[r2SCAN + Boltzmann transport with electron-phonon scattering] A15 Mo3Ge (Pm-3n) (remark: this method missed its lab check on Hall coefficients for a constant mean free path): ordinary Hall coefficient R_0 in the weak-field limit at 295 K (negative for electron-like carriers) = 0.540 ×10⁻¹⁰ m³/C, μ_Hall (T = 295 K, e-ph scattering only) = 3.6 cm²/(V s)
[r²SCAN] CuAl2 (I4/mcm, no. 140), phosphorus trapped by the copper vacancy, P coordinated by 2 Cu and 8 Al: smallest ħω of the three localized P modes in a rigid host lattice = 20 meV, second-lowest of the three local vibrational mode energies of P (host atoms fixed) = 20 meV, highest P vibrational frequency ħω in the rigid-lattice approximation = 32 meV
[r2SCAN-D4//ωB97X-D3(BJ)] the gas-phase dissociation Rh(NH2)2 → Rh(NH2) + NH2 (remark: not checked against measurements): dissociation energy at 0 K = 2.90 eV
[PBEsol] Gd,Ta:Hf0.5Zr0.5O2, orthorhombic Pbcn, 6.25% Gd + 6.25% Ta on cation sites, zero external stress, random alloy modelled by one Hf14Zr14Gd2Ta2O64 SQS (remark: not checked against measurements): total energy difference with respect to the polar Pca2_1 polymorph = 77.3 meV per formula unit
[r2SCAN ΔSCF on HSE06 geometries] amorphous Al2O3/amorphous SiO2 heterostructure, O atom (bonded to 4 Al at 1.80 to 2.25 Å; 4.6 Å from the defect's centre; 1.3 Å into the amorphous Al2O3 from the interface) at an O vacancy (charge 0; 0.5 Å into the amorphous SiO2 from the interface) in a stack (remark: atoms' shifts narrowly missed their lab check; one small model of the interface): O 1s core-level shift relative to the same atom in the defect-free structure = 0.10 eV
[ωB97M-V//ωB97X-D3(BJ)] the gas-phase dissociation HfH(NMe2)3⁻ → Hf(NMe2)3 + H⁻ (remark: not checked against measurements; more diffuse functions might bind the anion more; the ion is at best metastable): ΔE of dissociation at 0 K = 2.19 eV
[PBE0-D3(BJ) on r2SCAN+rVV10 geometries] organosilicate glass (SiCOH) with two methyl groups to three Si (modelled as Si27C18O45H54), reaction Si-O + H2S → Si-SH + H-O of one molecule with one Si-O bond, at one 1.63 Å bond picked for a low transition state, with the attacked Si bonded to 4 O, and the leaving O to 2 Si at an angle of 126° to the bond (remark: not checked against measurements; the glass is a bond-switching model): pre-reactive complex energy relative to the separated reactants (free molecule and empty glass) = -0.37 eV
[r2SCAN-D4/SMD//B3LYP-D4] hydrolytic cleavage of the silicon–carbon bond of the low-k organosilicate model compound Si(OSiH3)3-CH3 by H3O⁺ in aqueous acid, direct mechanism with no adduct intermediate, 3 additional explicit waters, etchant concentration 1 mol/L (remark: this method missed its lab check; the change with temperature is unreliable; probably too high, as the hydronium must stay beside the bond): log10(k_Eyring/s⁻¹) per bond at 80 °C with 1 mol/L etchant = -17.0, log10(k_Eyring/s⁻¹) per bond at 160 °C with 1 mol/L etchant = -13.2